Simulation summary

According to r2SCAN+rVV10, a bilayer of H-MoSTe (S-Mo-Te from the bottom) in AbA BaB stacking (sites lettered from the bottom, anions in capitals) (remark: rough, as the gap is nearly or fully closed) has an interlayer spacing between the facing atomic planes of 3.313 Å, an interlayer shear mode of rigid layers of 17.2 cm-1 and an interlayer breathing mode of rigid layers of 30.4 cm-1.
According to r2SCAN+rVV10, a bilayer of α-In2Se3-type Ga2Te3 (fourfold side down) in AbBcA CbBaC stacking (stacking listed bottom to top, anions in uppercase) (remark: rough, as the gap is nearly or fully closed; a layer's own planes slip at some shifts, so it may keep its form only by symmetry) has an interlayer spacing between the facing atomic planes of 3.431 Å, an interlayer shear mode of rigid layers of 11.2 cm-1 and an interlayer breathing mode of rigid layers of 18.6 cm-1.
According to LDA, a bilayer of GaSe-type GaInS2 (S-In-Ga-S from the bottom) on SnSe2 in AbC AbbA stacking (sites lettered from the bottom, anions in capitals, strained to a common lattice) (remark: not checked against measurements) has an interlayer spacing between the facing atomic planes of 2.844 Å, an electrostatic potential step (vacuum above minus below) of 297.5 mV, an interlayer shear mode of rigid layers of 17.3 cm-1 and an interlayer breathing mode of rigid layers of 27.9 cm-1.